At the r2SCAN level, Rh2InAl [P4/mmm] shows a ΔHf of -0.82 eV per atom.